{"compound": "a-HfO2/ML-WS2", "system": "Hf atom (bonded to 6 O at 2.00 to 2.43 Å and 1 Cl at 2.44 Å; bonded to the added Cl; 2.6 Å into the amorphous HfO2 from the interface) at an O dangling bond (backed by two Hf) with Cl in place of the O (charge 0; 1.0 Å into the amorphous HfO2 from the interface) in a stack", "method": "PBEsol ΔSCF on HSE06+D3(BJ) geometries", "remark": "atoms' shifts narrowly missed their lab check; one small model of the interface; the frozen core made Hf's shifts 21% too large in test molecules", "XPS binding-energy shift of Hf 4f from the same atom's defect-free value [eV]": -0.12, "initial-state term of ΔEB(Hf 4f) relative to the same atom in the defect-free model [eV]": -0.04, "final-state component of the Hf 4f CLS vs. the same atom in the defect-free cell [eV]": -0.08}
{"compound": "H-terminated Si0.5Ge0.5(100)-(2×1) (one H per dimer atom) after addition of 2.4 HCl per nm²", "system": "recoil ejection of GeH2 from the surface, kick along the outward normal to the group GeH2 as a whole, which has 2 Ge-Si bonds to the surface and whose Ge lies 3.18 Å below the highest atom, 1.22 nm² cell at 0 K, one trajectory after a recoil of 6.415 eV", "method": "r2SCAN molecular dynamics", "kinetic energy of the GeH2 centre-of-mass motion normal to the surface after 13.99 fs [eV]": 5.49, "kinetic energy of the GeH2 centre-of-mass motion normal to the surface after 27.19 fs [eV]": 4.01, "kinetic energy of the GeH2 centre-of-mass motion normal to the surface after 44.79 fs [eV]": 2.32, "kinetic energy of the GeH2 centre-of-mass motion normal to the surface after 71.19 fs [eV]": 0.78, "kinetic energy of the GeH2 centre-of-mass motion normal to the surface after 118.8 fs [eV]": 0.26, "kinetic energy of the GeH2 centre-of-mass motion normal to the surface after 176.91 fs [eV]": 0.25}